3R-moly disulfide, (0001)-plane biaxial strain: +0.75%
functional: MACE-MPA-0+D3(BJ) (machine-learned potential)
lowest optical phonon frequency at Γ (imaginary shown as negative): 286.2 cm-1

Zn$_4$S$_3$Te (Cm), under 4 GPa
functional: GGA-PBE
longest S–neighbour distance in the first coordination sphere: 2.383 Å
ΔV/V: -5.723 %

Ca$_3$Ag$_3$AsP$_2$ (P$\bar{6}$2m), 44% unlike-species pairs, P$\bar{6}$2m ordering
functional: r2SCAN+D3(BJ)-ATM
cell volume per atom: 20.1 Å³ per atom

Cr3PO7 (R3m)
functional: GGA-PBE
net spin moment: 0.82 μB/atom